Calculated properties

Formula	Space group	Method	Result
LaCu2In2	#12	r²SCAN	absolute value of the nuclear quadrupole coupling constant of copper 22.1 MHz; highest nuclear quadrupole resonance frequency of copper 11.2 MHz; main component Vzz of the EFG tensor at In -14.6 ×10²¹ V/m²; EFG asymmetry parameter η at the In site 0.39; absolute value of the nuclear quadrupole coupling constant of indium 273 MHz; highest nuclear quadrupole resonance frequency of indium 45.0 MHz
Ti3Nb2MoB4	#38	r²SCAN	absolute value of the nuclear quadrupole coupling constant of molybdenum 1.70 MHz; highest nuclear quadrupole resonance frequency of molybdenum 0.462 MHz
Ca2IrN2	#139	r²SCAN	absolute value of the nuclear quadrupole coupling constant of nitrogen 2.84 MHz; highest nuclear quadrupole resonance frequency of nitrogen 2.13 MHz
Y2GaSbO7	Imma	r²SCAN	absolute value of the nuclear quadrupole coupling constant of antimony 180 MHz; highest nuclear quadrupole resonance frequency of antimony 53.1 MHz
Sc3Ni2Ag3	#189	r²SCAN	absolute value of the nuclear quadrupole coupling constant of nickel 19.7 MHz; highest nuclear quadrupole resonance frequency of nickel 9.83 MHz; main component Vzz of the EFG tensor at Ag 10.2 ×10²¹ V/m²; EFG asymmetry parameter η at the Ag site 0.20
Y8CuAl2	#12	r²SCAN	absolute value of the nuclear quadrupole coupling constant of aluminum 4.18 MHz; highest nuclear quadrupole resonance frequency of aluminum 1.15 MHz
Tl4OIF	#11	r²SCAN+rVV10	absolute value of the nuclear quadrupole coupling constant of iodine 152 MHz; highest nuclear quadrupole resonance frequency of iodine 45.1 MHz; main component Vzz of the EFG tensor at F 2.45 ×10²¹ V/m²; EFG asymmetry parameter η at the F site 0.49
Na(NH3)I	P21/m	r²SCAN+rVV10	absolute value of the nuclear quadrupole coupling constant of nitrogen 3.80 MHz; highest nuclear quadrupole resonance frequency of nitrogen 2.87 MHz; main component Vzz of the EFG tensor at I -6.00 ×10²¹ V/m²; EFG asymmetry parameter η at the I site 0.06; absolute value of the nuclear quadrupole coupling constant of iodine 99.9 MHz; highest nuclear quadrupole resonance frequency of iodine 29.9 MHz
C18H16BNO4	#9	r²SCAN+rVV10	absolute value of the nuclear quadrupole coupling constant of nitrogen 1.06 MHz; highest nuclear quadrupole resonance frequency of nitrogen 0.924 MHz
CaMgSn2Se4	#10	r²SCAN+rVV10	absolute value of the nuclear quadrupole coupling constant of magnesium 0.510 MHz; highest nuclear quadrupole resonance frequency of magnesium 0.138 MHz
CaNiPt	#74	r²SCAN	absolute value of the nuclear quadrupole coupling constant of nickel 6.25 MHz; highest nuclear quadrupole resonance frequency of nickel 3.31 MHz
CsMgAt3	P63/mmc	r²SCAN+rVV10	absolute value of the nuclear quadrupole coupling constant of magnesium 0.343 MHz; highest nuclear quadrupole resonance frequency of magnesium 0.103 MHz; main component Vzz of the EFG tensor at At -36.0 ×10²¹ V/m²; EFG asymmetry parameter η at the At site 0.61
Ta4CoAs	#97	r²SCAN	absolute value of the nuclear quadrupole coupling constant of cobalt 76.0 MHz; highest nuclear quadrupole resonance frequency of cobalt 16.3 MHz; main component Vzz of the EFG tensor at As 5.00 ×10²¹ V/m²; EFG asymmetry parameter η at the As site 0.00; absolute value of the nuclear quadrupole coupling constant of arsenic 37.6 MHz; highest nuclear quadrupole resonance frequency of arsenic 18.8 MHz
Ru2GaAl	#123	r²SCAN	absolute value of the nuclear quadrupole coupling constant of gallium 4.12 MHz; highest nuclear quadrupole resonance frequency of gallium 2.06 MHz; main component Vzz of the EFG tensor at Al -0.37 ×10²¹ V/m²; EFG asymmetry parameter η at the Al site 0.00; absolute value of the nuclear quadrupole coupling constant of aluminum 1.32 MHz; highest nuclear quadrupole resonance frequency of aluminum 0.396 MHz
TaMnFe	#74	r²SCAN	absolute value of the nuclear quadrupole coupling constant of manganese 27.1 MHz; highest nuclear quadrupole resonance frequency of manganese 8.14 MHz; main component Vzz of the EFG tensor at Fe -4.25 ×10²¹ V/m²; EFG asymmetry parameter η at the Fe site 0.11
ZnGa2Sn	#63	r²SCAN	absolute value of the nuclear quadrupole coupling constant of gallium 12.4 MHz; highest nuclear quadrupole resonance frequency of gallium 6.35 MHz; main component Vzz of the EFG tensor at Sn 1.00 ×10²¹ V/m²; EFG asymmetry parameter η at the Sn site 0.08
Ti4CuZn	#123	r²SCAN	absolute value of the nuclear quadrupole coupling constant of zinc 4.25 MHz; highest nuclear quadrupole resonance frequency of zinc 1.27 MHz
Sr3La3YTe8	#166	r²SCAN+rVV10	absolute value of the nuclear quadrupole coupling constant of lanthanum 5.84 MHz; highest nuclear quadrupole resonance frequency of lanthanum 1.17 MHz; main component Vzz of the EFG tensor at Y -0.35 ×10²¹ V/m²; EFG asymmetry parameter η at the Y site 0.00
CaPdGa2	#63	r²SCAN	absolute value of the nuclear quadrupole coupling constant of palladium 99.9 MHz; highest nuclear quadrupole resonance frequency of palladium 27.4 MHz; main component Vzz of the EFG tensor at Ga 5.50 ×10²¹ V/m²; EFG asymmetry parameter η at the Ga site 0.29; absolute value of the nuclear quadrupole coupling constant of gallium 22.7 MHz; highest nuclear quadrupole resonance frequency of gallium 11.5 MHz
BaPt4Ga2	#136	r²SCAN	absolute value of the nuclear quadrupole coupling constant of gallium 44.0 MHz; highest nuclear quadrupole resonance frequency of gallium 22.3 MHz
NaBi(CO3)2	#15	r²SCAN	absolute value of the nuclear quadrupole coupling constant of bismuth 202 MHz; highest nuclear quadrupole resonance frequency of bismuth 32.6 MHz; main component Vzz of the EFG tensor at C 3.96 ×10²¹ V/m²; EFG asymmetry parameter η at the C site 0.15
MgMnPt2	#123	r²SCAN	absolute value of the nuclear quadrupole coupling constant of manganese 16.5 MHz; highest nuclear quadrupole resonance frequency of manganese 4.94 MHz
Mg8Pd2In	#12	r²SCAN	absolute value of the nuclear quadrupole coupling constant of indium 61.7 MHz; highest nuclear quadrupole resonance frequency of indium 10.2 MHz
CaLa2SnO6	R-3	r²SCAN	absolute value of the nuclear quadrupole coupling constant of lanthanum 101 MHz; highest nuclear quadrupole resonance frequency of lanthanum 21.7 MHz; main component Vzz of the EFG tensor at Sn -0.98 ×10²¹ V/m²; EFG asymmetry parameter η at the Sn site 0.00; main component Vzz of the EFG tensor at O 3.76 ×10²¹ V/m²; EFG asymmetry parameter η at the O site 0.87